Simulation summary

Within ωB97M-V/SMD//B3LYP-D4, the second transition state in the aqueous cleavage of the Ga-O bond of Ga(OH)2(H2O)-OZn(OH)(H2O)2 (a cluster model of an oxide of In, Ga, Zn or Sn, such as IGZO or ITO) by HF2⁻ (3 further explicit waters, etchant at 1 mol/L, a path on which the metal first binds the new group; at this point: Ga-O breaks) is found to have a Ga-O Wiberg bond order (bond to the leaving group) of 0.15, an intrinsic atomic orbital charge on the central Ga of 1.33 e and an intrinsic atomic orbital charge on the leaving O of -1.03 e.
Within ωB97M-V/SMD//B3LYP-D4, the transition state in the aqueous cleavage of the Ga-O bond of [Ga(OH)3-OSi(OH)3]⁻ (a cluster model of a silicate of Ga) by acid hydrolysis with H3O⁺ (3 further explicit waters, etchant at 1 mol/L, hydrolysis; at this point: Ga-O breaks) is found to have a Ga-O Wiberg bond order (bond to the leaving group) of 0.07, an intrinsic atomic orbital charge on the central Ga of 1.36 e and an intrinsic atomic orbital charge on the leaving O of -0.89 e.
the fourth transition state in the aqueous cleavage of the Ga-O bond of Ga(OH)2(H2O)-OGa(OH)2(H2O) (a cluster model of Ga2O3) by HO2⁻ (keeping its O-O bond) (3 further explicit waters, etchant at 1 mol/L, a path on which the metal first binds the new group; at this point: Ga-O breaks) was studied in ωB97M-V/SMD//B3LYP-D4, where its Ga-O Wiberg bond order (bond to the leaving group) equals 0.12, its intrinsic atomic orbital charge on the central Ga equals 1.33 e and its intrinsic atomic orbital charge on the leaving O equals -0.88 e.
Within ωB97M-V/SMD//B3LYP-D4, the second transition state in the aqueous cleavage of the Ga-O bond of Ga(OH)2(H2O)-OSn(OH)3 (a cluster model of an oxide of In, Ga, Zn or Sn, such as IGZO or ITO) by HF2⁻ (3 further explicit waters, etchant at 1 mol/L, a path on which the metal first binds the new group; at this point: Ga-O breaks) is found to have a Ga-O Wiberg bond order (bond to the leaving group) of 0.12, an intrinsic atomic orbital charge on the central Ga of 1.37 e and an intrinsic atomic orbital charge on the leaving O of -0.90 e.
the first reaction intermediate formed when the HF2⁻ ion cleaves the Ga-O bond of Ga(OH)F(H2O)-OGa(OH)2(H2O) (a model cluster for Ga2O3) in aqueous solution (3 further explicit waters, etchant at 1 mol/L, a path on which the metal first binds the new group; at this point: with the bond whole and a new group other than water on the metal) was studied in ωB97M-V/SMD//B3LYP-D4, where its Ga-O Wiberg bond order (bond to the leaving group) equals 0.40, its intrinsic atomic orbital charge on the central Ga equals 1.36 e and its intrinsic atomic orbital charge on the leaving O equals -0.83 e.
Within ωB97M-V/SMD//B3LYP-D4, the first intermediate in the aqueous cleavage of the Ga-O bond of Ga(OH)2(H2O)-OSi(OH)3 (a cluster model of a silicate of Ga) by F⁻ (3 further explicit waters, etchant at 1 mol/L, a path on which the metal first binds the new group; at this point: with the bond whole and a new group other than water on the metal) is found to have a Ga-O Wiberg bond order (bond to the leaving group) of 0.62, an intrinsic atomic orbital charge on the central Ga of 1.40 e, an intrinsic atomic orbital charge on the leaving O of -1.03 e and a Ga-F Wiberg bond order (new bond) of 0.57.
Within ωB97M-V/SMD//B3LYP-D4, the second intermediate in the aqueous cleavage of the Ga-O bond of Ga(OH)2(H2O)-OGa(OH)2(H2O) (a cluster model of Ga2O3) by NH2OH (by its O) (3 further explicit waters, etchant at 1 mol/L, a path on which the metal first binds the new group; at this point: with the bond whole and a new group other than water on the metal) is found to have a Ga-O Wiberg bond order (bond to the leaving group) of 0.51, an intrinsic atomic orbital charge on the central Ga of 1.37 e and an intrinsic atomic orbital charge on the leaving O of -0.83 e.
the first intermediate in the aqueous cleavage of the Ga-O bond of Ga(OH)2(H2O)-OIn(OH)2(H2O) (a cluster model of an oxide of In, Ga, Zn or Sn, such as IGZO or ITO) by oxalic acid (3 further explicit waters, etchant at 1 mol/L, a path on which the metal first binds the new group; at this point: with the bond whole and a new group other than water on the metal) was studied in ωB97M-V/SMD//B3LYP-D4, where its Ga-O Wiberg bond order (bond to the leaving group) equals 0.42, its intrinsic atomic orbital charge on the central Ga equals 1.32 e and its intrinsic atomic orbital charge on the leaving O equals -0.83 e.
the second intermediate in the aqueous cleavage of the Ga-O bond of Ga(OH)2(H2O)-OSi(OH)3 (a cluster model of a silicate of Ga) by HF with H3O⁺ (3 further explicit waters, etchant at 1 mol/L, its parts already together, a path on which the metal first binds the new group; at this point: with the bond whole and a new group other than water on the metal) was studied in ωB97M-V/SMD//B3LYP-D4, where its Ga-O Wiberg bond order (bond to the leaving group) equals 0.32, its intrinsic atomic orbital charge on the central Ga equals 1.42 e, its intrinsic atomic orbital charge on the leaving O equals -0.86 e and its Ga-F Wiberg bond order (new bond) equals 0.53.
the intermediate in the aqueous cleavage of the Ga-O bond of [Ga(OH)3-OSi(OH)3]⁻ (a cluster model of a silicate of Ga) by HCl (3 further explicit waters, etchant at 1 mol/L, its parts already together, a path on which the metal first binds the new group; at this point: with the bond whole and a new group other than water on the metal) was studied in ωB97M-V/SMD//B3LYP-D4, where its Ga-O Wiberg bond order (bond to the leaving group) equals 0.62, its intrinsic atomic orbital charge on the central Ga equals 1.21 e, its intrinsic atomic orbital charge on the leaving O equals -1.02 e and its Ga-Cl Wiberg bond order (new bond) equals 0.80.
Ga(OH)F(H2O)-OGa(OH)2(H2O) (solvent: water) (before any attack on the bond shown by the dash, its lowest tautomer has a proton moved) was studied in ωB97M-V/SMD//B3LYP-D4, where its Ga-O Wiberg bond order (bond to the leaving group) equals 0.47, its intrinsic atomic orbital charge on the central Ga equals 1.46 e, its intrinsic atomic orbital charge on the leaving O equals -0.82 e, its HOMO energy equals -11.099 eV and its LUMO energy (may be a diffuse state) equals 0.247 eV.
the 2nd TS of Ga-O scission in Ga2O3 wet etching (etchant HF, water solvent, cluster model GaF2(H2O)-OGa(OH)2(H2O)) (3 further explicit waters, etchant at 1 mol/L, a path on which the metal first binds the new group; at this point: Ga-O breaks) was studied in ωB97M-V/SMD//B3LYP-D4, where its Ga-O Wiberg bond order (bond to the leaving group) equals 0.06, its intrinsic atomic orbital charge on the central Ga equals 1.44 e and its intrinsic atomic orbital charge on the leaving O equals -0.85 e.
Within ωB97M-V/SMD//B3LYP-D4, the first transition state in the aqueous cleavage of the Ga-O bond of Ga(OH)2(H2O)-OSn(OH)3 (a cluster model of an oxide of In, Ga, Zn or Sn, such as IGZO or ITO) by oxalic acid (3 further explicit waters, etchant at 1 mol/L, a path on which the metal first binds the new group; at this point: Ga-O forms) is found to have a Ga-O Wiberg bond order (bond to the leaving group) of 0.54, an intrinsic atomic orbital charge on the central Ga of 1.40 e, an intrinsic atomic orbital charge on the leaving O of -0.84 e and a Ga-O Wiberg bond order (forming bond) of 0.06.
the second intermediate in the aqueous cleavage of the Ga-O bond of Ga(OH)2(H2O)-OGa(OH)2(H2O) (a cluster model of Ga2O3) by HO2⁻ (keeping its O-O bond) (3 further explicit waters, etchant at 1 mol/L, a path on which the metal first binds the new group; at this point: with the bond whole and a new group other than water on the metal) was studied in ωB97M-V/SMD//B3LYP-D4, where its Ga-O Wiberg bond order (bond to the leaving group) equals 0.69, its intrinsic atomic orbital charge on the central Ga equals 1.32 e and its intrinsic atomic orbital charge on the leaving O equals -1.00 e.
the first saddle point on the reaction path for Ga–O bond rupture by H2SO4 in water-solvated Ga(OH)2(H2O)-OGa(OH)2(H2O) (cluster model for Ga2O3) (3 further explicit waters, etchant at 1 mol/L, its parts already together, a path on which the metal first binds the new group; at this point: Ga-O forms) was studied in ωB97M-V/SMD//B3LYP-D4, where its Ga-O Wiberg bond order (bond to the leaving group) equals 0.48, its intrinsic atomic orbital charge on the central Ga equals 1.37 e, its intrinsic atomic orbital charge on the leaving O equals -0.81 e and its Ga-O Wiberg bond order (forming bond) equals 0.16.
the first transition state in the aqueous cleavage of the Ga-O bond of Ga(OH)2(H2O)-OZn(OH)(H2O)2 (a cluster model of an oxide of In, Ga, Zn or Sn, such as IGZO or ITO) by H2O2 (keeping its O-O bond) (3 further explicit waters, etchant at 1 mol/L, a path on which the metal first binds the new group; at this point: Ga-O forms and H transfer) was studied in ωB97M-V/SMD//B3LYP-D4, where its Ga-O Wiberg bond order (bond to the leaving group) equals 0.53, its intrinsic atomic orbital charge on the central Ga equals 1.28 e, its intrinsic atomic orbital charge on the leaving O equals -0.98 e and its Ga-O Wiberg bond order (forming bond) equals 0.28.
the second intermediate in the aqueous cleavage of the Ga-O bond of Ga(OH)2(H2O)-OSi(OH)3 (a cluster model of a silicate of Ga) by HCl (3 further explicit waters, etchant at 1 mol/L, its parts already together, a path on which the metal first binds the new group; at this point: with the bond whole and a new group other than water on the metal) was studied in ωB97M-V/SMD//B3LYP-D4, where its Ga-O Wiberg bond order (bond to the leaving group) equals 0.43, its intrinsic atomic orbital charge on the central Ga equals 1.24 e, its intrinsic atomic orbital charge on the leaving O equals -0.86 e and its Ga-Cl Wiberg bond order (new bond) equals 0.86.
Within ωB97M-V/SMD//B3LYP-D4, the first intermediate in the aqueous cleavage of the Ga-O bond of Ga(OH)2(H2O)-OIn(OH)2(H2O) (a cluster model of an oxide of In, Ga, Zn or Sn, such as IGZO or ITO) by HF with H3O⁺ (3 further explicit waters, etchant at 1 mol/L, its parts already together, a path on which the metal first binds the new group; at this point: with the bond whole and a new group other than water on the metal) is found to have a Ga-O Wiberg bond order (bond to the leaving group) of 0.53, an intrinsic atomic orbital charge on the central Ga of 1.44 e, an intrinsic atomic orbital charge on the leaving O of -0.85 e and a Ga-F Wiberg bond order (new bond) of 0.59.
Within ωB97M-V/SMD//B3LYP-D4, the transition state in the aqueous cleavage of the Ga-O bond of Ga(OH)2(H2O)-OZn(OH)(H2O)2 (a cluster model of an oxide of In, Ga, Zn or Sn, such as IGZO or ITO) by water (3 further explicit waters, in pure water, hydrolysis; at this point: Ga-O breaks) is found to have a Ga-O Wiberg bond order (bond to the leaving group) of 0.17, an intrinsic atomic orbital charge on the central Ga of 1.30 e and an intrinsic atomic orbital charge on the leaving O of -1.08 e.
the second transition state in the aqueous cleavage of the Ga-O bond of Ga(OH)2(H2O)-OSn(OH)3 (a cluster model of an oxide of In, Ga, Zn or Sn, such as IGZO or ITO) by H2O2 (keeping its O-O bond) (3 further explicit waters, etchant at 1 mol/L, a path on which the metal first binds the new group; at this point: Ga-O breaks) was studied in ωB97M-V/SMD//B3LYP-D4, where its Ga-O Wiberg bond order (bond to the leaving group) equals 0.10, its intrinsic atomic orbital charge on the central Ga equals 1.35 e and its intrinsic atomic orbital charge on the leaving O equals -0.88 e.
the second transition state for Ga–O bond cleavage by aqueous F⁻ in the Ga2O3 cluster model GaF2(H2O)-OGa(OH)2(H2O) (3 further explicit waters, etchant at 1 mol/L, a path on which the metal first binds the new group; at this point: Ga-O breaks) was studied in ωB97M-V/SMD//B3LYP-D4, where its Ga-O Wiberg bond order (bond to the leaving group) equals 0.09, its intrinsic atomic orbital charge on the central Ga equals 1.47 e and its intrinsic atomic orbital charge on the leaving O equals -0.89 e.
Ga(OH)2(H2O)-OIn(OH)2(H2O) (solvent: water) (before any attack on the bond shown by the dash, its lowest tautomer has a proton moved) was studied in ωB97M-V/SMD//B3LYP-D4, where its Ga-O Wiberg bond order (bond to the leaving group) equals 0.48, its intrinsic atomic orbital charge on the central Ga equals 1.39 e, its intrinsic atomic orbital charge on the leaving O equals -0.87 e, its HOMO energy equals -10.788 eV and its LUMO energy (may be a diffuse state) equals -0.016 eV.
the intermediate in the aqueous cleavage of the Ga-O bond of Ga(OH)2(H2O)-OGa(OH)2(H2O) (a cluster model of Ga2O3) by acetic acid (3 further explicit waters, etchant at 1 mol/L, a path on which the metal first binds the new group; at this point: with the bond whole and a new group other than water on the metal) was studied in ωB97M-V/SMD//B3LYP-D4, where its Ga-O Wiberg bond order (bond to the leaving group) equals 0.50, its intrinsic atomic orbital charge on the central Ga equals 1.35 e and its intrinsic atomic orbital charge on the leaving O equals -0.83 e.
Ga(OH)2(H2O)-OSn(OH)3 (solvent: water) (before reaction begins at the bond denoted by the dash) was studied in ωB97M-V/SMD//B3LYP-D4, where its Ga-O Wiberg bond order (bond to the leaving group) equals 0.67, its intrinsic atomic orbital charge on the central Ga equals 1.39 e, its intrinsic atomic orbital charge on the leaving O equals -1.02 e, its HOMO energy equals -10.922 eV and its LUMO energy (may be a diffuse state) equals -0.224 eV.
Within ωB97M-V/SMD//B3LYP-D4, the first intermediate in the aqueous cleavage of the Ga-O bond of [Ga(OH)3-OSi(OH)3]⁻ (a cluster model of a silicate of Ga) by HF (3 further explicit waters, etchant at 1 mol/L, a path on which the metal first binds the new group; at this point: with the bond whole and a new group other than water on the metal) is found to have a Ga-O Wiberg bond order (bond to the leaving group) of 0.62, an intrinsic atomic orbital charge on the central Ga of 1.40 e, an intrinsic atomic orbital charge on the leaving O of -1.03 e and a Ga-F Wiberg bond order (new bond) of 0.56.
the first intermediate in the aqueous cleavage of the Ga-O bond of [Ga(OH)3-OSi(OH)3]⁻ (a cluster model of a silicate of Ga) by HF2⁻ (3 further explicit waters, etchant at 1 mol/L, a path on which the metal first binds the new group; at this point: with the bond whole and a new group other than water on the metal) was studied in ωB97M-V/SMD//B3LYP-D4 (remark: continuum solvation is poor at so high a charge), where its Ga-O Wiberg bond order (bond to the leaving group) equals 0.61, its intrinsic atomic orbital charge on the central Ga equals 1.36 e, its intrinsic atomic orbital charge on the leaving O equals -1.03 e and its Ga-F Wiberg bond order (new bond) equals 0.52.
Within ωB97M-V/SMD//B3LYP-D4, the third transition state in the aqueous cleavage of the Ga-O bond of Ga(OH)2(H2O)-OSn(OH)3 (a cluster model of an oxide of In, Ga, Zn or Sn, such as IGZO or ITO) by oxalic acid (3 further explicit waters, etchant at 1 mol/L, a path on which the metal first binds the new group; at this point: Ga-O breaks) is found to have a Ga-O Wiberg bond order (bond to the leaving group) of 0.14, an intrinsic atomic orbital charge on the central Ga of 1.34 e and an intrinsic atomic orbital charge on the leaving O of -0.86 e.
the intermediate in the aqueous cleavage of the Ga-O bond of Ga(OH)2(H2O)-OIn(OH)2(H2O) (a cluster model of an oxide of In, Ga, Zn or Sn, such as IGZO or ITO) by H3PO4 (3 further explicit waters, etchant at 1 mol/L, a path on which the metal first binds the new group; at this point: with the bond whole and a new group other than water on the metal) was studied in ωB97M-V/SMD//B3LYP-D4, where its Ga-O Wiberg bond order (bond to the leaving group) equals 0.52, its intrinsic atomic orbital charge on the central Ga equals 1.37 e and its intrinsic atomic orbital charge on the leaving O equals -0.86 e.
Within ωB97M-V/SMD//B3LYP-D4, the transition state in the aqueous cleavage of the Ga-O bond of GaF2(H2O)-OGa(OH)2(H2O) (a cluster model of Ga2O3) by acid hydrolysis with H3O⁺ (3 further explicit waters, etchant at 1 mol/L, hydrolysis; at this point: Ga-O breaks) is found to have a Ga-O Wiberg bond order (bond to the leaving group) of 0.08, an intrinsic atomic orbital charge on the central Ga of 1.44 e and an intrinsic atomic orbital charge on the leaving O of -0.84 e.